Computed values

formula; symmetry; system; theory; remark; formation energy [eV]
Zr2TiNb3N6; P3m1, No. 156; neutral N monovacancy (site 1 of 6), 48 atoms per supercell, pure elements as reference; DFT (PBEsol); -; 3.22
Pb3SnSe3Te; P4mm, No. 99; neutral Pb monovacancy (site 2 of 3), 32 atoms per supercell, pure elements as reference; rVV10; -; 1.78
Hg3ZnSe4; I-42m; neutral Se vacancy, 32-atom cell, from the pure elements; DFT (r2SCAN); -; 1.68
Fe3Ir; Fm-3m, No. 225; neutral Ir monovacancy, Ir-rich limit, 32-atom supercell; mBEEF; doubtful: it includes the strain energy of another functional's geometry; 2.76
NbW4S8Se2; Cm, No. 8; neutral W monovacancy (next to 4 S and 2 Se), 30 atoms per supercell, pure elements as reference; rVV10; -; 4.91
ordered W0.375Mo0.625; P4mm, No. 99; neutral interstitial H, W-rich limit, 32-atom supercell; optPBE-vdW; doubtful: it includes the strain energy of another functional's geometry; 0.85
In6GaTe6Se; Cm, No. 8; neutral Ga-on-Te antisite defect (site 1 of 6), 42 atoms per supercell, pure elements as reference; DFT (r2SCAN); doubtful: it includes the strain energy of another functional's geometry; 0.33
ZrSnS2Se2; Cm, No. 8; neutral S self-interstitial, 24 atoms per supercell, pure elements as reference; DFT (r2SCAN); -; 0.44
Rh2Ga5; P-1, No. 2; neutral Rh-on-Ga antisite defect (12-fold site), Ga-rich limit, 28-atom supercell; WC; doubtful: it includes the strain energy of another functional's geometry; 2.15
Y3AgGa12; P4/mmm; neutral Ag-on-Y antisite (site 1 of 2), 32-atom cell, from the pure elements; PET-MAD-S 1.6 (machine-learned potential); -; 3.13
InGa6P2As5; Cm, No. 8; neutral As monovacancy (site 4 of 5), 42 atoms per supercell, pure elements as reference; DFT (PBEsol); doubtful; 3.19
In8P6AsSb; Pm, No. 6; neutral P monovacancy (site 6 of 6), 32 atoms per supercell, pure elements as reference; GAM; doubtful: it includes the strain energy of another functional's geometry; 1.82
MgCoCrS4; Imma, No. 74; neutral S monovacancy (next to 2 Co, 1 Cr and 1 Mg), 28 atoms per supercell, pure elements as reference; PET-OMat-S (machine-learned potential); -; 2.53
Ag3GeS4; I-42m, No. 121; neutral Ge monovacancy, 32 atoms per supercell, pure elements as reference; DFT (PBEsol); -; 4.04
WMoCr; P3m1, No. 156; neutral W monovacancy (14-fold site), 36 atoms per supercell, pure elements as reference; hybrid DFT (HSE06); doubtful: it includes the strain energy of another functional's geometry; 4.80
ZrTa2Pt2Se10; P3m1, No. 156; neutral interstitial Cu, 45 atoms per supercell, pure elements as reference; PET-OMat-S (machine-learned potential); doubtful: it includes the strain energy of another functional's geometry; 0.71
SrInBi2; P4/mmm, No. 123; neutral In monovacancy, 32 atoms per supercell, pure elements as reference; r2SCAN+SOC; doubtful: it includes the strain energy of another functional's geometry; 0.25
HfTiSe3Te; P21/m, No. 11; neutral interstitial Cu, 24 atoms per supercell, pure elements as reference; DFT-LDA; doubtful: it includes the strain energy of another functional's geometry; 0.37
Hf3V8Mo; Cm, No. 8; neutral Hf monovacancy (next to 3 Hf, 1 Mo and 12 V), 36 atoms per supercell, pure elements as reference; MS0; doubtful: it includes the strain energy of another functional's geometry; 4.41
Ge8Si5C3; Cm; neutral Si vacancy (site 5 of 5), 48-atom cell, from the pure elements; hybrid DFT (HSE06); doubtful: it includes the strain energy of another functional's geometry; 3.10
Sr5Bi3O; Fmmm, No. 69; neutral Sr monovacancy (site 3 of 3), 36 atoms per supercell, pure elements as reference; DFT (r2SCAN); -; 3.11
Ca3YHf2As6; C2/m; neutral As vacancy (site 2 of 2), 36-atom cell, from the pure elements; PET-MAD-S 1.6 (machine-learned potential); -; 2.14
HfZr12Al3; P4/mmm, No. 123; neutral Hf-on-Al antisite defect (site 1 of 2), 32 atoms per supercell, pure elements as reference; DFT (r2SCAN); -; 1.90
Ga8TeSe6S; P3m1, No. 156; neutral Ga monovacancy (site 2 of 8), 48 atoms per supercell, pure elements as reference; r2SCAN+D3(BJ); -; 2.55